With LAK, we obtain for PbSn4STe4 in I4/mmm a formation energy of -0.2 eV/atom.
With MEAM (force field), we obtain for Fe3Co2Ni2 in R3m a volume of 11 Å³/atom.